Calculated properties

Compound  System  Method  Remark  O K-edge onset energy (σ = 0.25 Mb) [eV]  Centre of gravity of the oxygen K-edge X-ray absorption spectrum over 528–548 eV [eV]  Energy of the 1st of 2 peaks in the oxygen K-edge X-ray absorption spectrum [eV]  Position of the 2nd of 2 oxygen K-edge absorption peaks [eV]
InGaZnO4 (amorphous)  O atom (neighbours Ga at 1.84 Å (which has 4 O), Zn at 2.04 Å (5 O), In at 2.13 Å (6 O)), sample 8, generated by quenching, no defect introduced, smeared by 1 eV, energy axis anchored to the peak position measured for ZnO  LAK with a full core hole on r²SCAN geometries  such values missed their lab check; a learned potential made the glass  531.64  538.68  534.2  538.0